DFT results

rev-vdW-DF2 run on the reaction AlCl3* → AlCl2* + Cl* on Al-terminated RuAl(100) precovered with 1.9 dmbd per nm², 1.61 nm² cell, dmbd: 2,3-dimethylbutadiene (remark: the saddle has no imaginary mode on a rigid slab; the layer rearranges into a higher form than its reference, and a lower one may exist) finished: r(Al···Cl) of the scissile bond in the transition structure = 4.21 angstrom, Q_ads^TS (Bader, net) = -0.61 e, ZPE correction to the forward barrier = -0.02 eV